First-principles data

Formula	Space group	System	Method	Remark	Result
rhombohedral LuAsO₃	R3m, #160	-	r2SCAN	doubtful	hole mass (harmonic mean over directions) 2.590 m_e
rhombohedral KAlSnPbO₆	R3, #146	-	MACE-MPA-0 (machine-learned potential)	without LO-TO splitting	top optical phonon 646 cm-1
monoclinic Au₅Bi	P2/m, #10	-	LDA	-	density of states within about 0.2 eV of the Fermi level 0.302 states/eV per atom
monoclinic NaTi₂PbO₆	C2/c, #15	-	MACE-MPA-0 (machine-learned potential)	-	bulk modulus 60 GPa
tetragonal V₂MoGe₂	P4/mbm, #127	+2% biaxial strain in the (110) plane	HSE06	-	volume 14 Å³/atom
tetragonal AgH₄WNS₄	I4̄, #82	-	mBJ	-	median energy of the optical transitions 5.468 eV
tetragonal Fe₄CoPt₃	P4/mmm, #123	on the lattice of Fe4CoNi3	HSE06	-	net moment 1.9 μB/atom
SrMoCO2	P4/mmm	-	optB88-vdW	doubtful: it includes the strain energy of another functional's geometry	energy of formation -1.6 eV/atom
monoclinic PbTi₃O₇	P2₁/m, #11	+3% uniaxial strain along [010], other dimensions held	HSE06	-	computed band gap 3.4 eV
orthorhombic Zr₃NbCN₂	Imm2, #44	-	PBEsol	-	density of states within about 0.2 eV of the Fermi level 0.468 states/eV per atom
Pt3Cu5	P4mm	-	EAM (force field)	without LO-TO splitting	top optical phonon 256 cm-1
tetragonal Cr₃Mn₄	I4/mmm, #139	-	PBEsol	-	energy of formation 0.0 eV/atom